r²SCAN predicts that interstitial H near the interface of SiO2 on relaxed Si0.25Ge0.75(001) (1.0 Å inward from interface 2 in amorphous SiO2, bonded to 1 Ge + 1 Si at q = +1 and to 1 Si at q = -1) (remark: one site in one model; a metastable level in HSE06; its depth differs with its charge; the same calculation in HSE06 missed its lab check) has a defect transition level (0/-1) above E_V of Si0.25Ge0.75 of 0.17 eV.